Q: What does RPBE//r2SCAN+rVV10 give for the etch step (*Si)2(*SiI)SiI + HF(g) → (*Si)2(*SiI)SiF + HI(g) (HF replacing I) on I-terminated Si(100)-(2×1) (one I per dimer atom) (1.18 nm² cell) (remark: r2SCAN+rVV10 missed its lab check on barriers; includes the strain of a crowded layer)?
A: The activation energy from the adsorbed state is 1.40 eV, the TS energy relative to isolated reactants is 1.34 eV and the reverse activation barrier with respect to the adsorbed final state is 2.12 eV.

Q: What does rev-vdW-DF2//r2SCAN+rVV10 give for the etch step (*Ge)(*GeH)GeF2 + HF(g) + HF(g) → (*GeH)GeF3 + *GeH + HF(g) (HF breaking the Ge-Ge back bond, with a second HF as the proton's relay; once the site has reacted with 1 HF) on Ge(110), with one H on each top Ge atom (1.36 nm² cell) (remark: r2SCAN+rVV10 missed its lab check on barriers; a higher saddle may lie on the way; the relay never takes the proton)?
A: The activation energy from the adsorbed state is 1.59 eV, the TS energy relative to isolated reactants is 0.72 eV and the back-reaction barrier from an intermediate is 1.58 eV.

Q: What does r2SCAN+rVV10 give for the reaction Si-H* + SiH2(NEt2)2 → Si-SiH2(NEt2)* + HNEt2 (ligand exchange on a hydrogen-ended surface) on Si0.5Ge0.5(100)-(2×1), with one H on each dimer atom (1.22 nm² cell) (remark: not checked against measurements; a higher saddle may lie on the way; a lower path may exist; one random arrangement of the alloy; the saddle covers only part of the step)?
A: The activation energy from the adsorbed state is 1.00 eV, the E_TS relative to separated reactants is 0.37 eV and the max(E_j − E_i) over all states i and later states j of the reaction path, including the desorbed state is 1.00 eV.

Q: What does HSE06-D3(BJ)//r2SCAN+rVV10 with a ωB97M-V cluster correction give for the reaction O-H* + W(NtBu)2(NMe2)2 → O-W(NtBu)(NHtBu)(NMe2)2* (addition across a double bond) on α-cristobalite SiO2(101) with 4.9 single silanols per nm² (1.63 nm² cell) (remark: not checked against measurements)?
A: The energy barrier, largest rise from a minimum to a saddle point is 0.47 eV, the TS energy relative to isolated reactants is -0.73 eV, the reverse activation energy (largest rise from a minimum to a saddle point) is 0.88 eV and the overall barrier height, max(E_j − E_i) over all states i and later states j is 0.47 eV.

Task: estimate the RPBE//r2SCAN+rVV10 result for the etch step (*N)3Si(NH2) + HCl(g) → (*N)3SiCl + NH3(g) (HCl replacing NH2) on a-Si3N4 surface model with 4.3 NH2 sites and 4.3 NH sites per nm² (at the Si that starts bonded to N at 1.72, N at 1.75, N at 1.77 and N at 1.77 Å, whose 1.72 Å bond breaks, 1.16 nm² cell) (remark: r2SCAN+rVV10 missed its lab check on barriers; a higher saddle may lie on the way; its edge-sharing tetrahedra may be unusually reactive; one patch of a glass that a learned potential made; one site of one small amorphous model; the saddle covers only a later part of the step; the surface is metastable, as it has a lower form).
Answer: activation energy from the adsorbed state 1.73 eV and TS energy relative to isolated reactants 1.02 eV

Q: What does RPBE//r2SCAN+rVV10 give for the reaction O-SiH2(NHtBu)* + H2O → O-SiH2(OH)* + tBuNH2 (co-reactant's ligand exchange; following O-H* + SiH2(NHtBu)2 → O-SiH2(NHtBu)* + tBuNH2; the grafted Si is bonded to one O of the surface) on hydroxylated α-Al2O3(0001) with 15.3 bridging OH per nm² (1.37 nm² cell) (remark: r2SCAN+rVV10 missed its lab check on barriers)?
A: The activation energy from the adsorbed state is 1.18 eV, the TS energy relative to isolated reactants is 0.92 eV and the reverse activation energy (largest rise from a minimum to a saddle point) is 1.46 eV.

Task: estimate the RPBE//r2SCAN+rVV10 result for the reaction H2O(g) → OH* + H* (dissociative adsorption; OH goes to the In atom and H to the N atom) at two bonded surface atoms (bare In and bare N) on clean InN(11-20) surface (1.40 nm² cell) (remark: r2SCAN+rVV10 missed its lab check on barriers; a higher saddle may lie on the way).
Answer: activation energy from the adsorbed state 0.83 eV, E_TS relative to separated reactants 0.02 eV and barrier for the reverse reaction 1.08 eV

Task: estimate the rev-vdW-DF2//r2SCAN+rVV10 result for the reaction GaCl3(g) → GaCl2* + Cl* (dissociative adsorption) at two atoms of one trimer (bare As and bare As) on (111)B-oriented GaAs with a clean 2×2 surface (1.66 nm² cell) (remark: r2SCAN+rVV10 missed its lab check on barriers).
Answer: activation energy from the adsorbed state 1.04 eV, E_TS relative to separated reactants 0.27 eV and barrier for the reverse reaction 0.62 eV